According to PBEsol, LaY₂C₃O₉F₃ (space group Amm2, no. 38) has an orientationally averaged electronic relative permittivity εr,∞ of 3.338 and a directionally averaged long-wavelength refractive index of 1.827. At the PBEsol level, K2LiScI3Br3 (space group Cm) shows an orientationally averaged electronic relative permittivity εr,∞ of 4.045 and a directionally averaged long-wavelength refractive index of 2.011. According to r2SCAN+D3(BJ)-ATM, magnesium zinc oxide (Mg₂Zn₃O₅) (space group Imm2, no. 44) has an orientationally averaged electronic relative permittivity εr,∞ of 3.611 and a directionally averaged long-wavelength refractive index of 1.900. According to r2SCAN, KNaO (space group P4/nmm) has an orientationally averaged electronic relative permittivity εr,∞ of 2.906, a directionally averaged long-wavelength refractive index of 1.705 and a birefringence Δn (ne − no) of 0.029. According to r2SCAN, cesium rubidium telluride (Cs₅Rb₃Te₄) (space group Pm, no. 6) has an orientationally averaged electronic relative permittivity εr,∞ of 3.727 and a directionally averaged long-wavelength refractive index of 1.930. At the r2SCAN level, BeAgAuSiS₄ (space group I4̄, no. 82) shows an orientationally averaged electronic relative permittivity εr,∞ of 6.615, a directionally averaged long-wavelength refractive index of 2.572 and a birefringence Δn (ne − no) of -0.095. At the PBEsol level, Ca₂Cu₄Se₃S (space group Cm, no. 8) (remark: doubtful) shows an orientationally averaged electronic relative permittivity εr,∞ of 9.787 and a directionally averaged long-wavelength refractive index of 3.128. According to LDA, PbB₂SiO₆ (space group R3̄, no. 148) has an orientationally averaged electronic relative permittivity εr,∞ of 3.944, a directionally averaged long-wavelength refractive index of 1.986 and a birefringence Δn (ne − no) of -0.047.